| Formula | Case | Functional | Remark | Result |
|---|---|---|---|---|
| amorphous SiO2 with 4.1 OH per nm² | C atom (in CH4Si; bonded to 3 H and Si) of the adsorbed product of the step O-H* + O-SiH2Me* → (O)2SiHMe* + H2 (earlier: SiH3Me binds at O-H and loses H as H2), coverage 0.69 per nm² | HSE06 ΔSCF on r2SCAN+rVV10 geometries | its lab check passed, but had no case like this; one small patch, and a learned potential made the glass; the surface is metastable, as it has a lower form; the product may have lower forms | C 1s binding energy (referenced to the vacuum level of the adsorbate-free surface, calibrated to one measured line) 290.37 eV |
| amorphous indium-gallium oxide (1:1 In:Ga) | O atom (bonded to 1 In and 2 Ga at 1.84 to 2.23 Å), quenched sample no. 7, free of defects | HSE06 on r2SCAN geometries | such values missed their lab check; a learned potential made the glass | nuclear quadrupole coupling constant C_Q of ¹⁷O 5.21 MHz |